Computed values

compound & space group & functional & density of states at the Fermi level [per eV per atom] \\
\hline
ZnPdBa & P213 & r²SCAN & 0.68 \\
ZnMo4GeC2 & P-6m2 & r²SCAN & 0.45 \\
AuNb2Ta & P4mm & r²SCAN & 0.82 \\
Ga3Zn6Ba2 & P-62m & r²SCAN & 0.45 \\
La6Te3SeS2 & C2/m & r2SCAN+rVV10 & 0.34 \\
Sc8C3OS4 & R-3m & r²SCAN & 0.24 \\
Ag2SrSb2 & I4/mmm & r2SCAN+rVV10 & 0.43 \\
Al3Ga2NiHf3 & P-62m & r²SCAN & 0.62 \\
Hf4CTe5 & C2/m & r²SCAN & 0.46 \\
CuCoIrS4 & Imma & r²SCAN & 0.64 \\
Ga2AuBaGe & I4mm & r²SCAN & 0.33 \\
Ga6Ag3Mg & Cmc21 & r²SCAN & 0.31 \\
BaPdZnIn2 & P4/nmm & r²SCAN & 0.64 \\
Rh3ZrMg2 & P-3m1 & r²SCAN & 0.25 \\
Ru2Y3Ge4 & C2/m & r²SCAN & 0.46 \\
AgPt4La2Si3 & P-4m2 & r²SCAN & 0.39 \\
NdRhZn & Pnma & r²SCAN & 0.47 \\
SnNbRu2 & I4/mmm & r²SCAN & 0.42 \\
La4P2Cl3 & P-3m1 & r2SCAN+rVV10 & 0.43 \\
Ni3Mn2Si & P63/mmc & r²SCAN & 0.55 \\
Ag3Ga3Al2 & C2/m & r²SCAN & 0.28 \\
Ni3Ge4 & C2/m & r²SCAN & 0.41 \\
IrFe3Y4Si4 & P-4m2 & r²SCAN & 0.57 \\
Mg6ScCa & P-6m2 & r²SCAN & 0.71 \\
InPd7Ca2P3 & I-4m2 & r²SCAN & 0.41 \\
Ni2GdO4 & Fd-3m & r2SCAN+U & 0.52 \\
ZnAg14Ge & Amm2 & r²SCAN & 0.30 \\
SrIrAl2 & R-3m & r²SCAN & 0.32 \\
Pd2Sc & C2/m & r²SCAN & 0.42 \\
GaZr3C2 & P63/mmc & r²SCAN & 0.24 \\
V4Pd3CaO12 & R-3 & r2SCAN+U & 0.068 \\
GaVNi2 & I4/mmm & r²SCAN & 0.54 \\